DFT results

Task: estimate the optB88-vdW result for Hf2S6Sn (No. 12).
Answer: mh* (harmonic average over directions) 0.640 m0, GH 22.83 GPa, Hill Young's modulus EH 57.05 GPa and isotropic Poisson ratio (VRH) 0.249

Task: estimate the DFT-PBE result for AsGe2P3Zn2 (No. 5).
Answer: mh* (harmonic average over directions) 0.154 m0 and energy relative to the composition-weighted average of ZnGeAs2 and ZnGeP2 in their I-42d forms 4.022 meV per atom

Task: estimate the rev-vdW-DF2 result for a 2D sheet of α-GeSe (No. 62) (thickness 1 layer) (remark: doubtful).
Answer: mh* (harmonic average over directions) 0.201 m0

Q: What does DFT-r2SCAN give for Sc2TaNbO8 (P2) (remark: doubtful)?
A: The mh* (harmonic average over directions) is 2.416 m0.

Q: What does DFT-PBEsol give for Hf2KLaO6 (No. 121)?
A: The mh* (harmonic average over directions) is 1.224 m0.

Task: estimate the DFT (LDA) result for a 2D sheet of 3R-S2W (3-layer stack).
Answer: mh* (harmonic average over directions) 0.622 m0

Task: estimate the DFT (LDA) result for CsMoO8ScW (No. 156) (remark: doubtful).
Answer: mh* (harmonic average over directions) 3.267 m0

Task: estimate the PBE+D3 result for BiInSe3 (No. 11).
Answer: mh* (harmonic average over directions) 0.362 m0

Q: What does GFN1-xTB (tight binding) give for Cu4Br3Cl (P-43m)?
A: The mh* (harmonic average over directions) is 2.126 m0, the GH is 11.75 GPa, the Hill Young's modulus EH is 32.81 GPa, the maximum zone-centre vibrational frequency of the computational cell is 236.2 cm⁻¹, the energy relative to the composition-weighted average of CuCl and CuBr in their F-43m forms is -2.856 meV per atom and the isotropic Poisson ratio (VRH) is 0.397.

Q: What does GLLB-SC give for a 2D sheet of Ga3SSb3Se6Te2?
A: The mh* (harmonic average over directions) is 0.387 m0.

Q: What does DFT-r2SCAN give for Al5InN2P4 (No. 6) (remark: doubtful)?
A: The mh* (harmonic average over directions) is 0.386 m0.

Q: What does rev-vdW-DF2 give for a sheet of Sn2Ge6S3Se5 (Pm) (1 layer)?
A: The mh* (harmonic average over directions) is 0.322 m0.